DFT results

low quartz (SiO$_{2}$), C$_{\mathrm{Si}}$–Sn$_{\mathrm{Si}}$ complex, lowest-energy configuration for each charge state | DFT-HSE06 (remark: not checked against measurements) | algebraically smallest eigenvalue of P$_{ij}$, the elastic dipole tensor, in the 0 charge state (positive if the crystal expands): -8.9 eV | intermediate principal elastic dipole component, charge 0 (sign convention: positive = expansive): -4.5 eV | elastic dipole tensor, max. principal value (q = 0, > 0 for expansion): 1.2 eV
4H-SiC, N$_{\mathrm{C}}$–N$_{\mathrm{C}}$ complex, lowest-energy configuration for each charge state | DFT-r2SCAN (remark: the pair may not be bound; not checked against measurements) | minimum eigenvalue of the elastic dipole tensor P(q = +1), electron chemical potential at the VBM (positive for a defect that expands the host): -12.2 eV | intermediate principal double-force moment of the defect (elastic dipole, positive = expansive), charge +1, Fermi level at the top of the valence band: -6.4 eV | largest principal elastic dipole component, q = +1, Fermi level referenced to and set at the VBM (positive sign for lattice dilation): 0.4 eV
rutile SnO2 (P42/mnm), Sb on Sn's site next to a vacancy of Sn, in its lowest form at each charge | DD-r²SCAN (remark: the supercell may bias an open shell's anisotropy; not checked against measurements) | minimum eigenvalue of the elastic dipole tensor P(q = -2), electron chemical potential at the VBM (positive for a defect that expands the host): 1.2 eV | intermediate principal double-force moment of the defect (elastic dipole, positive = expansive), charge -2, Fermi level at the top of the valence band: 4.0 eV | largest principal elastic dipole component, q = -2, Fermi level referenced to and set at the VBM (positive sign for lattice dilation): 11.1 eV
wurtzite AlN (P63mc), Be on Al's site next to a vacancy of Al, in its lowest form at each charge | DD-r²SCAN (remark: the spin is unsure; the pair may not be bound; not checked against measurements) | minimum eigenvalue of the elastic dipole tensor P(q = -2), electron chemical potential at the VBM (positive for a defect that expands the host): -10.6 eV | intermediate principal double-force moment of the defect (elastic dipole, positive = expansive), charge -2, Fermi level at the top of the valence band: 7.8 eV | largest principal elastic dipole component, q = -2, Fermi level referenced to and set at the VBM (positive sign for lattice dilation): 10.7 eV
baddeleyite-type HfO$_{2}$, Lu$_{\mathrm{Hf}}$–Cu$_{\mathrm{i}}$ complex, lowest-energy configuration for each charge state | DFT-HSE06 (remark: not checked against measurements) | minimum eigenvalue of the elastic dipole tensor P(q = +2), electron chemical potential at the VBM (positive for a defect that expands the host): 10.2 eV | intermediate principal double-force moment of the defect (elastic dipole, positive = expansive), charge +2, Fermi level at the top of the valence band: 15.1 eV | largest principal elastic dipole component, q = +2, Fermi level referenced to and set at the VBM (positive sign for lattice dilation): 21.7 eV
cubic Y2O3 (Ia-3), Cl on O's site next to a vacancy of O, in the lowest form on its migration path | DFT-HSE06 (remark: a rival form or path lies close; not checked against measurements) | minimum eigenvalue of the elastic dipole tensor P(q = +1), electron chemical potential at the VBM (positive for a defect that expands the host): 6.6 eV | intermediate principal double-force moment of the defect (elastic dipole, positive = expansive), charge +1, Fermi level at the top of the valence band: 12.2 eV | largest principal elastic dipole component, q = +1, Fermi level referenced to and set at the VBM (positive sign for lattice dilation): 20.9 eV
tetragonal ZrSiO$_{4}$ (I4$_{1}$/amd, tetragonal), P$_{\mathrm{Si}}$–V$_{\mathrm{O}}$ complex, lowest-energy configuration for each charge state | DFT-r2SCAN (remark: not checked against measurements) | minimum eigenvalue of the elastic dipole tensor P(q = +1), electron chemical potential at the VBM (positive for a defect that expands the host): -9.8 eV | intermediate principal double-force moment of the defect (elastic dipole, positive = expansive), charge +1, Fermi level at the top of the valence band: -5.1 eV | largest principal elastic dipole component, q = +1, Fermi level referenced to and set at the VBM (positive sign for lattice dilation): -3.1 eV
zinc-blende GaAs (F$\bar{4}$3m, cubic), S$_{\mathrm{As}}$–Sn$_{\mathrm{Ga}}$ complex, lowest-energy configuration for each charge state | DD-r²SCAN | algebraically smallest eigenvalue of P$_{ij}$, the elastic dipole tensor, in the 0 charge state (positive if the crystal expands): 1.4 eV | intermediate principal elastic dipole component, charge 0 (sign convention: positive = expansive): 1.4 eV | elastic dipole tensor, max. principal value (q = 0, > 0 for expansion): 13.7 eV
alpha-Al$_{2}$O$_{3}$ (R$\bar{3}$c, rhombohedral), S$_{\mathrm{O}}$ defect, lowest-energy configuration for each charge state | DFT-r2SCAN (remark: not checked against measurements) | algebraically smallest eigenvalue of P$_{ij}$, the elastic dipole tensor, in the 0 charge state (positive if the crystal expands): 15.2 eV | intermediate principal elastic dipole component, charge 0 (sign convention: positive = expansive): 21.3 eV | elastic dipole tensor, max. principal value (q = 0, > 0 for expansion): 29.9 eV
diamond cubic Si, C$_{\mathrm{Si}}$–Te$_{\mathrm{Si}}$ complex, lowest-energy configuration for each charge state | DFT-HSE06 | minimum eigenvalue of the elastic dipole tensor P(q = +1), electron chemical potential at the VBM (positive for a defect that expands the host): -9.0 eV | intermediate principal double-force moment of the defect (elastic dipole, positive = expansive), charge +1, Fermi level at the top of the valence band: -9.0 eV | largest principal elastic dipole component, q = +1, Fermi level referenced to and set at the VBM (positive sign for lattice dilation): 6.9 eV
hexagonal La$_{2}$O$_{3}$ (P$\bar{3}$m1, trigonal), N$_{\mathrm{O}}$–Zr$_{\mathrm{La}}$ complex, lowest-energy configuration for each charge state | DFT-r2SCAN (remark: the supercell may bias an open shell's anisotropy; not checked against measurements) | minimum eigenvalue of the elastic dipole tensor P(q = +3), electron chemical potential at the VBM (positive for a defect that expands the host): -1.1 eV | intermediate principal double-force moment of the defect (elastic dipole, positive = expansive), charge +3, Fermi level at the top of the valence band: 1.2 eV | largest principal elastic dipole component, q = +3, Fermi level referenced to and set at the VBM (positive sign for lattice dilation): 5.6 eV
diamond-cubic Ge, Al$_{\mathrm{Ge}}$–S$_{\mathrm{Ge}}$ complex, lowest-energy configuration for each charge state | DFT-r2SCAN | minimum eigenvalue of the elastic dipole tensor P(q = +1), electron chemical potential at the VBM (positive for a defect that expands the host): 0.0 eV | intermediate principal double-force moment of the defect (elastic dipole, positive = expansive), charge +1, Fermi level at the top of the valence band: 1.8 eV | largest principal elastic dipole component, q = +1, Fermi level referenced to and set at the VBM (positive sign for lattice dilation): 1.8 eV